Calculated properties

amorphous SiO2 slab bearing 1.4 free OH groups per square nanometer, one impact of a neutral 5 eV Cl atom, incidence: normal, impact parameters: 0.34 Å (O, 0.6 Å deep) and 1.46 Å (Si, 1.2 Å deep), slab temperature: 0 K, depth origin: topmost host atom, positive downward by r2SCAN molecular dynamics (remark: one trajectory, not a mean; a learned potential made the glass) → projectile nearest-neighbour distance after 112.1 fs 2.02 Å, projectile nearest-neighbour distance after 152.6 fs 2.12 Å, projectile nearest-neighbour distance after 193.1 fs 1.97 Å, projectile nearest-neighbour distance after 233.6 fs 2.04 Å
V_O+H near the SiO2/Si0.75Ge0.25(001) interface, with the Si0.75Ge0.25 strained to Si, within non-crystalline SiO2, 1.8 Å from interface no. 1 by TASK (remark: one site in one model; its depth differs with its charge; the same calculation in HSE06 missed its lab check) → (+1/0) charge transition level above the VBM of Si0.75Ge0.25 0.21 eV, (0/-1) charge transition level above the VBM of Si0.75Ge0.25 0.63 eV
indium zinc oxide (amorphous, 1 In per 2 Zn), In atom (bonded to 6 O; 3.20 Å from the defect) at interstitial H (charge -1; as H on metal; nearest metals In at 1.9 Å, Zn at 2.0 Å, In at 2.2 Å, In at 3.2 Å and In at 3.2 Å) by HSE06 on r2SCAN geometries (remark: such values missed their lab check, which had only other elements; a learned potential made the glass; usually not the lowest form at this charge; the sign means little, as η is near 1) → indium-115 quadrupolar coupling C_Q 213 MHz
electron ionization of gaseous Sb(NCO)3 with neutral loss of Sb(NCO)2 to leave NCO⁺ and 2 free electrons by ωB97M-V//ωB97X-D3(BJ) (remark: not checked against measurements) → reaction threshold energy from thermochemistry at 0 K 15.02 eV
adsorbate-free β-Ga2O3(010), Si atom (in SiH2; bonded to 2 H, and to 2 O of the surface) of reacted SiH2I2 (split into SiH2 (on O) and 2 × I (on Ga)), θ = 0.73 nm⁻² by r2SCAN+rVV10 (remark: the surface is metastable, as it has a lower form; other products may be lower) → distance from Si to its nearest bonded H neighbour 1.47 Å, length of the longest silicon–hydrogen bond 1.55 Å, closest Si–O contact distance to the surface 1.60 Å, max. Si-O bond length (adsorbate-substrate) 1.66 Å, vertical distance above the highest heavy atom of the adsorbate-free surface 1.1 Å
single phosphorus atom on the (100) face of aluminum by RPBE (remark: the same calculation in r2SCAN+rVV10 missed its lab check on barriers) → adatom migration barrier for hopping in the most favourable direction 0.844 eV
indium zinc oxide (amorphous, 1 In per 3 Zn), Zn atom (bonded to 4 O; 3.76 Å from the defect) at an O vacancy (charge 0; the missing O was bonded to 4 Zn; nearest metals Zn at 1.6 Å, Zn at 1.8 Å, Zn at 1.9 Å, Zn at 2.1 Å and Zn at 3.5 Å) by DFT (r2SCAN) (remark: such values missed their lab check; a learned potential made the glass; the sign means little, as η is near 1) → ⁶⁷Zn quadrupole coupling C_Q (eQV_zz/h) 20.0 MHz, asymmetry ηQ of the quadrupole coupling tensor 0.97
indium gallium oxide (amorphous, 2 In per 1 Ga), Ga atom (with a share of the trapped electrons; neighbours O at 1.93, 1.94, 2.02 and 2.04 Å; nearest metal In at 2.80 Å; 3.29 Å from the defect) at interstitial H (charge -1; as a hydroxyl; nearest metals Ga at 2.5 Å, In at 2.7 Å, In at 2.8 Å, In at 3.0 Å and In at 3.1 Å) by DFT (r2SCAN) (remark: a learned potential made the glass; it may ionize in a larger cell; metals trap two of the electrons, and in HSE06 such forms are almost never as stable as charge +1; includes a lasting rearrangement of the glass) → s-electron gain inside the atomic sphere vs. the same atom with no defect 0.07
monoclinic ZrO2, Pb substitutional on Zr, charge +1, spin 1/2, about C1 symmetry, nucleus: Zr with 7 O at 2.06 to 2.28 Å, 2.13 Å from the atom with the most spin by PBEsol on HSE06 geometries → ⁹¹Zr quadrupole coupling constant CQ -22.3 MHz, Voronoi atomic spin population ρ -0.006 electrons
six-coordinate site of α-AlF3(01-12), ligand transfer F* + SiHCl(CH3)2 → H* + SiFCl(CH3)2, which hands H to a top Al atom (originally bonded to 6 F), lateral cell area of 1.92 nm² by r2SCAN+rVV10 → change in zero-point energy from the adsorbed state to the transition state -0.01 eV, zero-point energy correction to the transition-state energy, relative to the separated reactants 0.04 eV, ZPVE correction to the adsorption energy before reaction 0.04 eV, change in zero-point energy from the separated reactants to the separated products -0.01 eV
clausthalite (PbSe), interstitial Li by hybrid DFT (HSE06) → minimum Li–Se interatomic distance in charge state +1 2.57 Å
polar orthorhombic (Pca21) ZrO2 with Zn on 3.12% of the cation sites and compensating vacancies on 1.56% of the O sites, clamped to the polar phase's (111) plane at 0% biaxial strain, in its own lowest orientation, one quasi-random Zr31ZnO63 cell by r2SCAN+rVV10 (remark: not checked against measurements) → pseudocubic lattice parameter, shortest axis 5.062 Å, intermediate pseudocubic lattice constant 5.092 Å, longest edge of the pseudocubic cell 5.270 Å
the reaction SiH4* → SiH3* + H* on Si-terminated tetragonal WSi2(112) precovered with 4.8 CH3 per nm², 1.24 nm² cell by r2SCAN+rVV10//rev-vdW-DF2 (remark: the same calculation in rev-vdW-DF2 missed its lab check on clean surfaces' barriers; the saddle is mainly another motion than the bond's breaking; it binds differently on the clean surface) → TS energy shift, covered minus clean surface, gas-referenced 0.40 eV
Mo-substituted rutile GeO2 (P42/mnm) ([Mo] = 1.5×10²¹ cm⁻³, 4.17% of Ge sites), periodic neutral impurities, r2SCAN lattice of the undoped host, spin-orbit coupling neglected by LAK on r2SCAN geometries (remark: not checked against measurements) → shift of the valence band maximum on doping, referenced to the host atomic cores -0.020 eV, Bloch character retained by the valence band edge 99 %, Mo share of the VB edge 0.1 %, minority-minus-majority spin splitting of the valence band maximum (VBM) 0.009 eV, ΔEC on doping (host-core aligned) 0.196 eV, spectral weight retained by the conduction band edge 94 %
isolated Ta adatom on Cu(110) under 3% biaxial compressive strain by r2SCAN+rVV10 (remark: this method missed its lab check on metal adatoms; one such structure, met by chance) → atomic adsorption energy with respect to the isolated atom, once incorporated into or reconstructing the surface -5.972 eV
gaseous CoH(cod)⁻, doublet, anion of: (1,5-cyclooctadiene)hydridocobalt by r2SCAN-D4//ωB97X-D3(BJ) → relative electronic energy of the quartet state (doublet = 0) 0.30 eV
reaction Ir(C2H4)2(acac)* → Ir(CH3C(O)CC(CH3)O)(C2H4)2* + H* on Ir(111) precovered with 6.2 CH3 per nm², 1.61 nm² cell, acac: acetylacetonate by harmonic transition-state theory on optB88-vdW//rev-vdW-DF2 (remark: the same calculation in rev-vdW-DF2 missed its lab check on clean surfaces' barriers; may be too fast, as any rise to the separated fragments isn't counted) → base-10 logarithm of the forward reaction rate constant in s⁻¹ at 200 °C -5.6, base-10 logarithm of the forward reaction rate constant in s⁻¹ at 300 °C -2.8, base-10 logarithm of the forward reaction rate constant in s⁻¹ at 400 °C -0.8, decadic logarithm of the reactive sticking coefficient at 300 °C in the absence of blocking by the layer -12.9
oxidation of the Si–Ge bond in SiH(GeH3)2-GeH3 (a cluster model of SiGe) by aqueous H2O2 in the presence of F⁻, stepwise oxidation by 1 molar preassociated etchant with 3 added explicit waters by PBE0-D3(BJ)/SMD//B3LYP-D4 (remark: this method missed its lab check; the change with temperature is unreliable; ωB97M-V's barriers for Ge and SiGe are far above those from measured etch rates) → log10 of the Eyring rate constant per bond (s⁻¹) at 80 °C and 1 M preassociated etchant -3.1
MgZn7Se8 [F-43m, cubic], Sc substitutional on Zn, ordered compound, not a random alloy, Wyckoff site 4b, 4 × Se at d_avg = 2.47 Å by hybrid DFT (HSE06) (remark: a further charge may be stable; this method missed its lab check) → most positive stable charge state 1 e, minimum stable charge state 0.00 e
cubic (zinc-blende) ZnS(110) with one H2S per top Zn, 1/3 dissociated as SH + H, etch step *Zn + *SH + HF(g) + NH3(g) → *Zn-F + H2S(g) + NH3(g) (HF turning SH into H2S, with NH3 as the proton's relay), lateral cell area of 1.22 nm² by r2SCAN+rVV10 → zero-point vibrational energy correction to the coadsorption energy of both reactants before reaction 0.15 eV, change in zero-point energy from the separated reactants to the separated products -0.05 eV
Mg3CdTe4 [P-43m], W on Cd's site, an ordered alloy by r2SCAN+rVV10 → Q_Bader(W), q = +2 0.99 e, Q_Bader(W), q = +1 0.88 e, Q_Bader(W), q = -1 0.42 e
amorphous phase of In-Ga-Zn-O with 1:4:1 cation stoichiometry, O atom (bonded to 1 In and 2 Ga; 3.00 Å from the defect) at an O vacancy (charge +2; the missing O was bonded to 2 Ga and 1 Zn; nearest metals Ga at 2.3 Å, Zn at 2.4 Å, Ga at 2.6 Å, Ga at 3.5 Å and Ga at 3.6 Å) by HSE06 on r2SCAN geometries (remark: such values missed their lab check; a learned potential made the glass) → C_Q(¹⁷O) 5.12 MHz
4H-SiC [P63mc, hexagonal], Mg substitutional on Si adjacent to a S substitutional on C, 4H polytype, charge +1, spin 1/2, on the quasi-cubic site of C and the quasi-cubic site of Si, about C1 symmetry, nucleus: C with 3 Si at 1.85 to 1.87 Å and 1 Mg at 2.10 Å, with the most spin by DD-PBE0 on HSE06 geometries → carbon-13 contact hyperfine coupling 34.0 MHz, ¹³C anisotropic hyperfine parameter b (A∥ = a + 2b) 39.6 MHz, Voronoi atomic spin population ρ 0.408 electrons
zinc-blende InP [F-43m], As on In's site, charge +1, spin 1/2, about Td symmetry, nucleus: In with 4 P at 2.55 to 2.56 Å, 6.47 Å from the atom with the most spin, mean of 12 alike by DD-PBE0 on HSE06 geometries (remark: the isotropic part lacks core polarization) → indium-115 isotropic HFC constant -2.33 MHz, ¹¹⁵In anisotropic HF coupling A_aniso (A∥ = A_iso + 2A_aniso) -0.14 MHz
wurtzite GaN, B substitutional on Ga adjacent to a Li substitutional on Ga, charge -1, spin 1/2, about C1 symmetry, nucleus: N with 1 B at 1.61 Å and 2 Ga at 2.01 to 2.02 Å, with the most spin by hybrid DFT (HSE06) → local p-channel spin population (PAW-sphere projection) 0.536 electrons
monoclinic HfO2, Ca substitutional on Hf adjacent to a vacant O site, charge -1, spin 1/2, on the O site with 3 Hf at a mean 2.08 Å, about C1 symmetry, nucleus: O with 3 Hf at 2.06 to 2.11 Å, 2.11 Å from the atom with the most spin by PBEsol on HSE06 geometries (remark: the sign means little, as η is near 1) → ¹⁷O quadrupole coupling constant -1.13 MHz
IrSi [Pnma, orthorhombic], W substitutional on Ir, element-rich limits at μi = μi(pure element) or where a vacancy formation energy reaches zero, other compounds neglected by PBEsol on r2SCAN geometries (remark: not checked against measurements) → solution energy of W under Ir-rich conditions, relative to bulk W 1.74 eV, solution energy of W under Si-rich conditions, relative to bulk W 0.28 eV
Si vacancy with 2 added H near the amorphous SiO2/amorphous InGaZnO4 interface, within non-crystalline SiO2, 1.8 Å from interface no. 1 by hybrid DFT (HSE06) (remark: one site in one model; includes a wider rearrangement of the stack; not checked against measurements) → total binding energy with respect to 2 isolated H atoms (positive = stable), with the charge state held at +2 9.33 eV, total binding energy with respect to 2 isolated H atoms (positive = stable), with the charge state held at +1 8.78 eV, total binding energy with respect to 2 isolated H atoms (positive = stable), with the charge state held at 0 8.89 eV, energy released on binding 2 free H atoms, for EF = E_VBM of amorphous InGaZnO4 9.33 eV, −ΔE for the capture of 2 free H atoms, EF at midgap of a-InGaZnO4 9.11 eV
cubic Y2O3, Co substitutional on Y, at the Y site with 6 O neighbors (average distance 2.28 Å), spin moment 3 μB in the -1 charge state and 2 μB in the -2 charge state, with the -1 charge state in a metastable structure by HISS (remark: one vibration describes it poorly; the host also self-traps holes; such values missed their lab check) → PL FWHM (0 K, hole capture, initial charge -2) 0.45 eV
Si0.5Ge0.5(100) with Si–Ge dimers carrying OH on Si and H on Ge, on alternate sides of the row, etch step (*GeH)(*Si)2Si(OH) + HBr(g) → (*Si)2SiBr(OH) + *GeH2 (HBr breaking the Si-Ge dimer bond), before the step the site Si has bonds of 1.66 (to O), 2.35 and 2.37 (to Si) and 2.47 Å (to Ge), 1.22 nm² slab cell by rev-vdW-DF2//r2SCAN+rVV10 (remark: not checked against measurements; one random arrangement of the alloy) → energy change from the separated reactants to the product -0.97 eV
β-Si3N4(0001) functionalized with NH2 at 6.0/nm² and NH at 6.0/nm², band of the wag of NH2 bonded to N (one mode per cell) at the reacting site after the step N-MoF5* + N2H4 → N-MoF4(NHNH2)* + HF (earlier: MoF6 binds at N-H and loses F as HF; one surface proton had also moved), lateral cell size 1.5 nm² by r2SCAN+rVV10 (remark: not checked against measurements; the product may have lower forms) → infrared band strength per cell for out-of-plane polarisation 240 km/mol
CoSi2 [Fm-3m, cubic], copper atoms randomly occupying cobalt lattice sites, concentration 17% on the cobalt sublattice, 5.8 per 100 sites overall by DFT-PBEsol → calculated density 5.05 g/cm³, volume dilatation referred to a perfect lattice of as many sites (uncertain by no less than 0.5 percentage points) 1.5 %